First-principles data

| compound | symmetry | system | theory | remark | result |
|---|---|---|---|---|---|
| reaction Al(CH3)3* → Al(CH3)2* + CH3* on Al-terminated θ-CuAl2(001) precovered with 2.2 dmap per nm² | - | 1.83 nm² cell, dmap: 1-dimethylamino-2-propoxide | optB88-vdW//rev-vdW-DF2 | the same calculation in rev-vdW-DF2 missed its lab check on clean surfaces' barriers; the surface itself rearranges; the layer rearranges into a higher form than its reference, and a lower one may exist; getting through the layer probably has a higher barrier | intrinsic activation energy of the surface step, from the adsorbed reactant 1.06 eV; ETS relative to the gas-phase reactant -0.22 eV |
| 4H-SiC | - | interstitial aluminum atom (Al_i) | r2SCAN with HSE06 band edges | a lower state may be missing; a further charge may be stable | max. stable charge state q 3 e; lower limit of the stable charge states 1 e |
| gas-phase dipolar dissociation e⁻ + SnS → Sn⁺ + S⁻ + e⁻ | - | - | CCSD(T)//ωB97X-D3(BJ) | not checked against measurements | thermochemical threshold Eth(0 K) 9.92 eV |
| amorphous Al2O3 with 7.2 OH per nm² | - | reaction Mo(CO)6 → Mo(CO)5* + CO at a full inhibitor layer of benzenethiol (bound by PhSH + OH* → C6H5S* + H2O; 2.7 per nm²), 1.11 nm² cell | rev-vdW-DF2//r2SCAN+rVV10 | not checked against measurements; one patch of a glass that a learned potential made; the slab has a lower form | reaction energy from the separated reactants to the adsorbed products 1.73 eV; ΔEr for non-interacting reactants going to non-interacting products 1.43 eV |
| a single Ru adatom on Rh(111) with a quarter monolayer of C | - | - | transition-state theory on PBEsol | not checked against measurements; the search for paths was incomplete; the adatom is metastable, as it's lower once it enters or rearranges the surface; the added element's arrangement is assumed; the prefactor is assumed, and may be tenfold off | hopping rate per path in the easiest direction at 25 °C 2.6e-20 s⁻¹; hopping rate per path in the easiest direction at 100 °C 1.1e-13 s⁻¹; hopping rate per path in the easiest direction at 250 °C 3.9e-06 s⁻¹; hopping rate per path in the easiest direction at 400 °C 0.065 s⁻¹ |
| Al1 N1 | P6_3mc | periodically ordered alloy containing 1 Y_Al per 6 Al lattice sites, wurtzite, charge-neutral Al5YN6 supercell, space group P31m, uniaxial tension along [0001], other stress components relaxed | r²SCAN | not checked against measurements; earlier instabilities weren't tested | ideal tensile strength (first maximum of the true stress) 32.9 GPa; ε_eng at peak tensile stress 14.3 %; solute-induced relative change in the host's ideal strength in tension -23.0 % |
| 2H-WSe2 | - | germanium substituting for selenium (Ge_Se) | HSE06 | - | E(0/-) - E_VBM 0.48 eV; E_CBM - E(0/-) 1.03 eV; E(-/2-) - E_VBM 1.15 eV; E_CBM - E(-/2-) 0.36 eV |
| rutile TiO2/ZrO2 (110) superlattice | - | stress-free stack of alternating 2- and 2-cation-plane slabs, P-1, ideal rutile coordinates with b ≥ a, evaluated for one domain at 0 K and constant strain | r2SCAN+rVV10 with PBEsol's Born charges and ε∞ | this method missed its lab check; undoped rutile TiO2 comes out much too soft | smallest principal component of the static permittivity tensor 25.1; second-largest eigenvalue of the total (electronic + ionic) dielectric tensor 50.9; highest principal value of the static permittivity tensor 77.1 |
| ferroelectric HfO2 (space group Pca2_1) doped with yttrium at 12.5% of the cation sites in clusters of neighboring atoms and compensated by vacancies at 3.12% of the oxygen sites | - | Hf28Y4O62 supercell, zero stress | LDA | not checked against measurements | Hill-averaged bulk modulus 230 GPa; shear modulus (Voigt–Reuss–Hill average) 98 GPa |
| bare (110)-oriented surface of rutile-structured SnO2 | - | surface O atom (bonded to 3 Sn, and to Hf of the adsorbate; 1.3 Å below the adsorbate-free surface's top heavy atom) beside the adsorbed product of the step HfCl4 → HfCl3* + Cl*, areal coverage of 0.78 per square nanometer | r2SCAN on r2SCAN+rVV10 geometries | the product may have lower forms | Bader effective charge of oxygen in the ground state -1.31 e; O Bader charge (core-hole state, incl. hole charge) -0.83 e |
| Hf(NMe2)4 adsorbed on bare α-MoO3(010) | - | molecularly adsorbed at 0.77 per nm² | r2SCAN+rVV10 | the gap nearly closes, so it's sensitive to the cell and method | shortest bond from adsorbate Hf to surface O 2.19 Å; largest change in Hf–N bond distance upon adsorption 0.143 Å; largest change in C–H bond distance upon adsorption 0.010 Å |
| AlN (wurtzite), Be content 8.33% and Ge content 8.33% of cation sites | - | zero external stress, random alloy modelled by one Al40Be4Ge4N48 SQS | r2SCAN+rVV10 | this method missed its lab check | kt^2 5.7 % |
| isolated Fe atom on unsupported graphene with a divacancy whose rim has 4 C sites occupied by N | - | - | r2SCAN+rVV10 | not checked against measurements; the atom falls into the opening, which then holds it; leaving the opening costs more | permeation barrier across the sheet, referenced to the landing site 0.00 eV |
| gaseous SiMe2(OtBu) | - | name: (tert-butoxo)dimethylsilicon | ωB97X-D3(BJ) | - | zero-point energy correction 5.470 eV |
| diamond-cubic Ge | Fd-3m | interstitial zinc atom (Zn_i), net magnetization 0 μB (q = +2), 1 μB (q = +1) | HSE06 | such values missed their lab check | PL FWHM (0 K, electron capture, initial charge +2) 0.04 eV; 0 K emission peak width (FWHM) for capture of a VBM hole by the +1 charge state 0.04 eV |
| the gas-phase silylation GeCl4 + SiH2Cl2 → GeCl3SiHCl2 + HCl | - | - | ωB97M-V//ωB97X-D3(BJ) | not checked against measurements | ΔH of reaction at 298 K 46.8 kJ mol⁻¹; Gibbs free energy of reaction at 100 °C and 1 bar 47.6 kJ mol⁻¹; Gibbs free energy of reaction at 200 °C and 1 bar 48.7 kJ mol⁻¹; Gibbs free energy of reaction at 300 °C and 1 bar 49.9 kJ mol⁻¹; Gibbs free energy of reaction at 400 °C and 1 bar 51.1 kJ mol⁻¹ |
| Ruddlesden-Popper Sr4Ti3O10 with 1 La for Sr and 1 Al for Ti in 2 formula units | - | lowest arrangement found, stress-free, space group C2, the ideal Ruddlesden-Popper cell's axes a ≤ b | PBEsol | not checked against measurements; its symmetry isn't settled | a 3.856 Å; b-axis length 3.858 Å; c 28.047 Å; V/f.u. 208.61 Å³; average inter-octahedral bond angle at the shared anions 172.4 ° |
| O vacancy filled by one H in amorphous In-Ga-Zn oxide, In:Ga:Zn atomic ratio 2:3:1 | - | Fermi level at the conduction-band minimum, relative to ½O2 and ½H2 | HSE06 | a learned potential made the glass; not checked against measurements | σ(E_f) over sites, q = +1 0.45 eV |
| AlMe3 adsorbed on fluorinated monoclinic HfO2(001), with 7.6 bridging F per nm² | - | coverage 0.95 per nm², intact | r2SCAN+rVV10 | one of several forms of this termination; the surface is metastable, as it has a lower form | slab deformation energy 0.59 eV; deformation energy of the adsorbate 0.98 eV; adsorbate-surface interaction energy E_int at the adsorbed geometry -3.34 eV; E_ads,nl (nonlocal dispersion part of the adsorption energy) -0.41 eV |
| Mo(acac)3 adsorbed on the Mo(110) surface | - | acac: acetylacetonate | detailed balance with unit sticking on rev-vdW-DF2 | this method missed its lab check on binding energies | log10 of the rate constant for desorption in s⁻¹ at 200 °C -50.3; log10 of the rate constant for desorption in s⁻¹ at 300 °C -37.2; log10 of the rate constant for desorption in s⁻¹ at 400 °C -28.1 |
| Ga1 In1 O4 Zn1 | R3m | vacancy on the O sublattice, ordered configuration, O site (1 Ga, 3 Zn neighbors), charge state q = 0, n_def = 1 × 10²⁰ cm⁻³, direction-averaged | HSE06 (partly with r2SCAN force constants) + T-matrix and Boltzmann transport | the same calculation in r2SCAN missed its lab check; the real, disordered material conducts heat much less well; a lower structure may have been missed; this charge state may not be the stable one | κL at 200 K 31.1 W/mK; κL at 400 K 14.6 W/mK; κL at 600 K 9.70 W/mK |
| rutile TiO2 | P4_2/mnm | titanium vacancy (V_Ti), charge -4, atom: Ti with 6 O at 1.81 to 2.10 Å, 2.8 Å from the defect | PBEsol ΔSCF on r2SCAN geometries | such values missed their lab check, which had only other elements | ΔEB(Ti 2p) relative to the perfect crystal -0.42 eV |
| aqueous half-reaction [RuF5(H2O)]⁻ + e⁻ ⇌ [RuF5(H2O)]²⁻ | - | - | ωB97M-V/C-PCM//B3LYP-D4 with no outer waters and a literature proton hydration energy | the same calculation in ωB97M-V/SMD missed its lab check | E⁰ vs. standard hydrogen electrode 0.36 V |
| Sr3Ti2O7 in the Ruddlesden-Popper structure with lanthanum and sodium dopants on strontium sites (2 La and 2 Na in 2 formula units) | - | lowest arrangement found, stress-free, space group Cc, the ideal Ruddlesden-Popper cell's axes a ≤ b, single domain at 0 K and fixed strain | PBEsol | the same calculation in r2SCAN+rVV10 missed its lab check; the cell is polar, so this may be a frozen ferroelectric's response | b-axis relative permittivity between −1 and +1 MV/cm 83.4; induced polarisation along the b axis at 1 MV/cm, in the stiffer sense 6.79 μC/cm2; dielectric energy density at 1 MV/cm applied in the less easily polarised sense of the b axis 3.24 J/cm³; electric-field-induced polarisation under 1 MV/cm in the more polarisable sense of the b axis 7.81 μC/cm2; stored energy density at 1 MV/cm along the b axis for the softer field polarity 3.85 J/cm³ |